DFT results

Compound & System & Theory & Remark & Result \\
\hline
clean (110) surface of NiAl & surface Al atom (bonded to 6 Ni and 3 Al, and to Cl of the adsorbate; 0.1 Å above the adsorbate-free surface's top heavy atom) beside intact adsorbed MoOCl4, θ = 1.08 nm⁻² & PBEsol ΔSCF on r2SCAN+rVV10 geometries & its lab check passed, but had no case like this; may be in another magnetic state; its calibration, in a metal, may not carry over; at best metastable, as a reacted form is lower & Al 2p3/2 binding energy (referenced to the Fermi level, calibrated to one measured line) 72.85 eV \\
(0001) face of AlN with three quarters of its outermost aluminum atoms bound to NH2 and the remainder to NH3 & Al atom (bonded to 3 Cl, and to 3 N of the surface) of intact adsorbed AlCl3, θ = 1.00 nm⁻² & PBEsol ΔSCF on r2SCAN+rVV10 geometries & its lab check passed, but had no case like this; the slab has an unscreened polarization field; the slab's own field lowers the top's lines by roughly 0.55 eV against the substrate's; its calibration, in a metal, may not carry over & aluminum 2p3/2 ionisation energy referred to the adsorbate-free surface's vacuum level after calibration against a single measured line 77.39 eV \\
bare α-Al2O3(0001) & surface Al atom (bonded to 3 O, and to Br of the adsorbate; 0.4 Å above the adsorbate-free surface's top heavy atom; one of 3 alike) beside reacted SiBr4 (split into Br3Si (on Al and O) and Br (on Al)), coverage 0.73 per nm² & HSE06 ΔSCF on r2SCAN+rVV10 geometries & its lab check passed, but had no case like this; its calibration, in a metal, may not carry over; other products may be lower & aluminum 2p3/2 ionisation energy referred to the adsorbate-free surface's vacuum level after calibration against a single measured line 79.15 eV \\
bare RuAl(110) & surface Al atom (bonded to 6 Ru and 3 Al, and to 2 C and Ru of the adsorbate; 0.1 Å below the adsorbate-free surface's top heavy atom) beside intact adsorbed tricarbonyl(1,3-cyclohexadiene)ruthenium, coverage 1.00 per nm² & PBEsol ΔSCF on r2SCAN+rVV10 geometries & its lab check passed, but had no case like this; its calibration, in a metal, may not carry over & Al 2p3/2 binding energy (referenced to the Fermi level, calibrated to one measured line) 72.41 eV \\
Si(100)-(2×1), with one H on each dimer atom & Al atom (in C2H6Al; bonded to 2 C, and to Si of the surface) of the adsorbed product of the step Si-H* + AlMe3 → Si-AlMe2* + CH4, coverage 0.85 per nm² & r2SCAN ΔSCF on r2SCAN+rVV10 geometries & its lab check passed, but had no case like this; its calibration, in a metal, may not carry over; the product may have lower forms & aluminum 2p3/2 ionisation energy referred to the adsorbate-free surface's vacuum level after calibration against a single measured line 78.05 eV \\
α-cristobalite SiO2(101) with 2.4 OSiMe3 and 2.4 OH per nm² & Al atom (bonded to O and 2 C, and to O of the surface) of intact adsorbed AlMe2(OiPr), coverage 0.61 per nm² & HSE06 ΔSCF on r2SCAN+rVV10 geometries & its lab check passed, but had no case like this; one of several forms of this termination; its calibration, in a metal, may not carry over & aluminum 2p3/2 ionisation energy referred to the adsorbate-free surface's vacuum level after calibration against a single measured line 77.48 eV \\
(0001)-oriented 4H-SiC with a single OH attached to every outermost silicon atom & Al atom (bonded to 2 C and Cl, and to O of the surface) of intact adsorbed AlMe2Cl, θ = 1.02 nm⁻² & HSE06 ΔSCF on r2SCAN+rVV10 geometries & its lab check passed, but had no case like this; an idealized termination; its calibration, in a metal, may not carry over & aluminum 2p3/2 ionisation energy referred to the adsorbate-free surface's vacuum level after calibration against a single measured line 78.07 eV \\
pristine iridium (111) substrate & Al atom (bonded to O and 2 C, and to 2 Ir of the surface) of intact adsorbed AlMe2(OiPr), θ = 0.98 nm⁻² & PBEsol ΔSCF on r2SCAN+rVV10 geometries & its lab check passed, but had no case like this; partly dissociated, with a bond stretched by over 18%; its calibration, in a metal, may not carry over & Al 2p3/2 binding energy (referenced to the Fermi level, calibrated to one measured line) 72.83 eV \\